sinoite (Si2N2O), substitutional Ni on the Si site (Ni_Si), charge -1, spin 3/2, about C1 symmetry, nucleus: O with 1 Si at 1.59 Å and 1 Ni at 1.78 Å, 1.78 Å from the atom with the most spin; DFT-HSE06; principal ¹⁷O hyperfine value (smallest in size) -18.9 MHz; principal ¹⁷O hyperfine value (middle in size) -22.4 MHz; principal ¹⁷O hyperfine value (largest in size) -36.0 MHz; core-polarization part of the isotropic ¹⁷O hyperfine coupling 8.96 MHz
HfZrO4 in Pc, monoclinic, substitutional C on the O site paired with substitutional Y on the Hf site (C_O–Y_Hf), polar orthorhombic phase, Hf and Zr in alternate (001) planes, charge 0, spin 1/2, on the O site with 2 Hf and 2 Zr at a mean 2.19 Å, about C1 symmetry, nucleus: O with 2 Zr at 2.10 to 2.17 Å, 1 Hf at 2.18 Å and 1 Y at 2.23 Å, 2.89 Å from the atom with the most spin; DFT-HSE06 (remark: this charge is never the stable one); principal ¹⁷O hyperfine value (smallest in size) -3.79 MHz; principal ¹⁷O hyperfine value (middle in size) -3.88 MHz; principal ¹⁷O hyperfine value (largest in size) -10.3 MHz; core-polarization part of the isotropic ¹⁷O hyperfine coupling 1.47 MHz
bixbyite In2O3 in Ia-3, cubic, substitutional Ga on the In site paired with an O self-interstitial (Ga_In–O_i), charge +1, spin 1/2, on the In site with 6 O at a mean 2.19 Å, about C1 symmetry, nucleus: O with 1 O at 1.32 Å, 1 Ga at 2.01 Å and 1 In at 2.43 Å, part of the defect and with the most spin; DFT-HSE06; principal ¹⁷O hyperfine value (smallest in size) 48.4 MHz; principal ¹⁷O hyperfine value (middle in size) 51.4 MHz; principal ¹⁷O hyperfine value (largest in size) -249 MHz; core-polarization part of the isotropic ¹⁷O hyperfine coupling 83.3 MHz
HfSiO4 in I41/amd, F on O's site next to Ti on Hf's site, charge 0, spin 1/2, about Cs symmetry, nucleus: O with 1 Si at 1.62 Å, 1 Ti at 2.01 Å and 1 Hf at 2.21 Å, 2.01 Å from the atom with the most spin; DFT-HSE06; principal ¹⁷O hyperfine value (smallest in size) 3.23 MHz; principal ¹⁷O hyperfine value (middle in size) 6.44 MHz; principal ¹⁷O hyperfine value (largest in size) 8.94 MHz; core-polarization part of the isotropic ¹⁷O hyperfine coupling -0.02 MHz
cubic Y2O3 in Ia-3, Al on Y's site next to N on O's site, charge 0, spin 1/2, on the Y site with 6 O at a mean 2.28 Å, about C1 symmetry, nucleus: O with 3 Y at 2.17 to 2.20 Å, 2.83 Å from the atom with the most spin; DFT-HSE06; principal ¹⁷O hyperfine value (smallest in size) -4.78 MHz; principal ¹⁷O hyperfine value (middle in size) -4.96 MHz; principal ¹⁷O hyperfine value (largest in size) -28.1 MHz; core-polarization part of the isotropic ¹⁷O hyperfine coupling 6.42 MHz
α-quartz SiO2 in P3221, Ga on Si's site next to Ge on Si's site, charge +1, spin 1, about C1 symmetry, nucleus: O with 1 Ge at 1.83 Å and 1 Ga at 1.95 Å, with the most spin; DFT-HSE06; principal ¹⁷O hyperfine value (smallest in size) 41.1 MHz; principal ¹⁷O hyperfine value (middle in size) 42.9 MHz; principal ¹⁷O hyperfine value (largest in size) -157 MHz; core-polarization part of the isotropic ¹⁷O hyperfine coupling 56.4 MHz
m-ZrO2, substitutional Os on the Zr site (Os_Zr), charge +3, spin 1/2, about C1 symmetry, nucleus: O with 1 Os at 1.84 Å and 2 Zr at 2.33 to 2.34 Å, 1.84 Å from the atom with the most spin; DFT-HSE06; principal ¹⁷O hyperfine value (smallest in size) 9.84 MHz; principal ¹⁷O hyperfine value (middle in size) 11.4 MHz; principal ¹⁷O hyperfine value (largest in size) -45.5 MHz; core-polarization part of the isotropic ¹⁷O hyperfine coupling 13.8 MHz
rutile SnO2 in P42/mnm, vanadium (V, which isn't a vacancy) on Sn's site, charge 0, spin 1/2, about D2h symmetry, nucleus: O with 3 Sn at 2.05 to 2.07 Å, 3.8 Å from the atom with the most spin, mean of 4 alike; DFT-HSE06; principal ¹⁷O hyperfine value (smallest in size) -2.18 MHz; principal ¹⁷O hyperfine value (middle in size) -2.42 MHz; principal ¹⁷O hyperfine value (largest in size) -3.84 MHz; core-polarization part of the isotropic ¹⁷O hyperfine coupling 0.29 MHz
tetragonal SrTiO3 in I4/mcm, Cr on Ti's site, charge 0, spin 1, about C1 symmetry, nucleus: O with 1 Ti at 1.90 Å, 1 Cr at 1.99 Å and 3 Sr at 2.68 to 2.77 Å, 1.99 Å from the atom with the most spin; DFT-HSE06 (remark: some of the distortion may be the host's own); principal ¹⁷O hyperfine value (smallest in size) -1.64 MHz; principal ¹⁷O hyperfine value (middle in size) 3.22 MHz; principal ¹⁷O hyperfine value (largest in size) 4.20 MHz; core-polarization part of the isotropic ¹⁷O hyperfine coupling -0.54 MHz
MgO in Fm-3m, cubic, substitutional Al on the Mg site paired with substitutional Sc on the Mg site (Al_Mg–Sc_Mg), charge +1, spin 1/2, about C2v symmetry, nucleus: O with 6 Mg at 2.07 to 2.11 Å, 4.73 Å from the atom with the most spin, mean of 2 alike; DFT-HSE06; principal ¹⁷O hyperfine value (smallest in size) -4.73 MHz; principal ¹⁷O hyperfine value (middle in size) -4.78 MHz; principal ¹⁷O hyperfine value (largest in size) -5.36 MHz; core-polarization part of the isotropic ¹⁷O hyperfine coupling -0.01 MHz
alpha-Al2O3 in R-3c, rhombohedral, substitutional Ga on the Al site paired with an O self-interstitial (Ga_Al–O_i), charge +1, spin 1/2, about C1 symmetry, nucleus: O with 1 O at 1.32 Å and 1 Al at 1.77 Å, part of the defect and with the most spin; DFT-HSE06; principal ¹⁷O hyperfine value (smallest in size) 57.1 MHz; principal ¹⁷O hyperfine value (middle in size) 58.4 MHz; principal ¹⁷O hyperfine value (largest in size) -238 MHz; core-polarization part of the isotropic ¹⁷O hyperfine coupling 81.9 MHz
InGaZnO4 in P2/m, monoclinic, substitutional W on the In site (W_In), Ga and Zn ordered in rows, charge +1, spin 1, on the In site with 6 O at a mean 2.19 Å, about C2h symmetry, nucleus: O with 1 Ga at 1.95 Å and 3 In at 2.20 to 2.24 Å, 3.99 Å from the atom with the most spin, mean of 2 alike; DFT-HSE06 (remark: sensitive to the k-mesh); principal ¹⁷O hyperfine value (smallest in size) -3.05 MHz; principal ¹⁷O hyperfine value (middle in size) -4.08 MHz; principal ¹⁷O hyperfine value (largest in size) -4.39 MHz; core-polarization part of the isotropic ¹⁷O hyperfine coupling 0.54 MHz
monoclinic HfO2 in P21/c, Sr on Hf's site next to interstitial H, charge 0, spin 1/2, about C1 symmetry, nucleus: O with 1 O at 2.08 Å and 4 Hf at 2.18 to 2.44 Å, 2.08 Å from the atom with the most spin; DFT-HSE06 (remark: this charge is never the stable one); principal ¹⁷O hyperfine value (smallest in size) -14.1 MHz; principal ¹⁷O hyperfine value (middle in size) -15.1 MHz; principal ¹⁷O hyperfine value (largest in size) -216 MHz; core-polarization part of the isotropic ¹⁷O hyperfine coupling 57.2 MHz
beta-Ga2O3, substitutional Ge on the Ga site paired with substitutional Zn on the Ga site (Ge_Ga–Zn_Ga), charge +1, spin 1/2, on the Ga site with 4 O at a mean 1.84 Å and the Ga site with 4 O at a mean 1.84 Å, about C1 symmetry, nucleus: O with 3 Ga at 1.87 to 2.02 Å, 2.41 Å from the atom with the most spin; DFT-HSE06; principal ¹⁷O hyperfine value (smallest in size) -12.6 MHz; principal ¹⁷O hyperfine value (middle in size) -12.7 MHz; principal ¹⁷O hyperfine value (largest in size) -127 MHz; core-polarization part of the isotropic ¹⁷O hyperfine coupling 32.7 MHz
rutile GeO2 in P42/mnm, tetragonal, substitutional Tc on the Ge site (Tc_Ge), charge -1, spin 1, about D2h symmetry, nucleus: O with 3 Ge at 1.87 to 1.92 Å, 3.94 Å from the atom with the most spin, mean of 8 alike; DFT-HSE06; principal ¹⁷O hyperfine value (smallest in size) -1.02 MHz; principal ¹⁷O hyperfine value (middle in size) -1.07 MHz; principal ¹⁷O hyperfine value (largest in size) -1.81 MHz; core-polarization part of the isotropic ¹⁷O hyperfine coupling 0.07 MHz